Computed values

Crystal & Space group & Theory & Remark & Formation enthalpy [eV per atom] & experimental value \\
\hline
NbMoRuPt & Pmmm & OFR2 & - & -0.3 & - \\
monoclinic Ga₄BNP₄ & No. 8 & HSE06 & - & -0.3 & - \\
Ba2CdO3 & P-3m1 & SevenNet-0 (machine-learned potential) & - & -2.0 & - \\
rhombohedral rubidium ruthenium fluoride RbRuF₆ & No. 166 & PBEsol & - & -2.1 & - \\
orthorhombic intermetallic ReRh₂ & No. 63 & r²SCAN+rVV10 & - & -0.2 & - \\
hexagonal tantalum zirconium vanadium nitride TaZrVN₃ & No. 174 & SevenNet-0 (machine-learned potential) & - & -1.0 & - \\
KSnH & Ama2 & RPA@r²SCAN & doubtful: it includes the strain energy of another functional's geometry & -0.2 & - \\
cubic Ti₄C₃N & No. 221 & HSE06 & - & -1.3 & - \\
tetragonal intermetallic Y₃Ru₂Au & No. 123 & r2SCAN & - & -0.6 & - \\
tetragonal intermetallic W₅Ru₃ & No. 115 & r2SCAN & - & 0.1 & - \\
trigonal rubidium potassium zinc antimonide RbKZn₂Sb₂ & No. 164 & vdW-DF3-opt2 & - & -0.4 & - \\
cubic intermetallic FeNi₇ & No. 225 & SevenNet-0 (machine-learned potential) & - & 0.0 & - \\
scheelite WCaO₄ & - & r²SCAN+rVV10 & - & -2.9 & formation enthalpy -1645.2 kJ/mol (single crystal, 298 K) \\
monoclinic SnSrLi₂TeSe₃ & No. 8 & PBEsol & - & -1.1 & - \\
tetragonal ordered Hf₀.₇₅Zr₀.₂₅N & No. 123 & MACE-MPA-0 (machine-learned potential) & - & -1.8 & - \\
MgHgSe2 & R-3m & r²SCAN+D3(BJ) & - & -0.8 & - \\
trigonal Mg₂CaPAs & No. 156 & vdW-DF3-opt1 & - & -1.0 & - \\
Ta5In3 & Cmmm & HSE06 & - & 0.0 & - \\
monoclinic KSeO₂Br & No. 11 & r2SCAN & - & -1.2 & - \\
tetragonal copper aluminum tin telluride CuAlSnTe₄ & No. 82 & AM05 & - & -0.2 & - \\
tetragonal cadmium indium aluminum telluride CdInAlTe₄ & No. 82 & SCAN & doubtful: it includes the strain energy of another functional's geometry & -0.5 & - \\
tetragonal ordered Sn₀.₅Si₀.₅P & No. 122 & vdW-DF2 & - & 0.0 & - \\
triclinic scandium aluminum indium oxide Sc₄Al₃InO₁₂ & No. 2 & r2SCAN & - & -3.3 & - \\
tetragonal intermetallic NbRh₂Zn & No. 139 & SCAN+rVV10 & - & -0.6 & - \\
triclinic tantalum vanadium selenide TaVSe₅ & No. 2 & vdW-DF-C09 & - & -0.5 & - \\
monoclinic Sr₂Ba₂AsSbCl₂ & No. 10 & r2SCAN & - & -1.9 & - \\
cubic calcium cobalt boride CaCo₃B & No. 221 & r²SCAN+rVV10 & - & 0.2 & - \\
trigonal ordered CdS₀.₇₅Te₀.₂₅ & No. 156 & PET-OMAD-S (machine-learned potential) & - & -0.5 & - \\
monoclinic cesium lanthanum scandium sulfide Cs₃LaSc₂S₆ & No. 8 & HSE06 & - & -1.9 & - \\
Zr3NbN2 & Amm2 & r2SCAN & - & -1.3 & - \\
rhombohedral hafnium zinc nitride Hf₂ZnN & No. 166 & LDA & - & -1.2 & - \\
tetragonal intermetallic ZrTi₂Pd & No. 123 & vdW-DF-C09 & - & -0.3 & - \\